Simulation summary

| Formula | Space group | Case | Theory | Remark | Result |
|---|---|---|---|---|---|
| 2H-aluminum nitride | - | As$_\text{Al}$, q = -2, As displaced from the lattice site after relaxation | DFT-PBEsol | from a small supercell, whose images affect the defect strongly | interatomic distance from As to each of its 2 nearest N among the neighbours of As and of its original site 2.01 Å; As–N bond-stretching force constant k (2 closest N among the neighbours of As and of its original site) 7.6 eV/Å²; interatomic distance from As to its 3rd nearest N among the neighbours of As and of its original site 2.48 Å; k$_{stretch}$(As–N) for the 3rd closest N to As among those adjacent to it or to its initial site 1.2 eV/Å²; 4th shortest As···N contact distance among N atoms adjacent to As or to its initial position 2.82 Å; radial force constant for the 4th shortest As–N contact (counting N atoms neighbouring As or its unrelaxed site) 2.1 eV/Å² |
| beta-silicon nitride | P6$_{3}$/m | As$_\text{Si}$, -1 charge state, As relaxes to an interstitial-like position next to the vacated site | DFT (r2SCAN) | - | minimum arsenic–nitrogen separation within the combined coordination environment of As and its starting site 1.86 Å; As–N bond-stretching force constant (closest N atom among the neighbours of As and of its original site) 12.7 eV/Å²; distance r(As–N) for the 2nd to 3rd nearest of the N atoms adjacent to As or to its site before relaxation 1.91 Å; As–N bond-stretching force constant k (2nd–3rd closest N among the neighbours of As and of its original site) 10.2 eV/Å²; 4th shortest As···N contact distance among N atoms adjacent to As or to its initial position 3.32 Å; radial force constant for the 4th shortest As–N contact (counting N atoms neighbouring As or its unrelaxed site) -0.8 eV/Å² |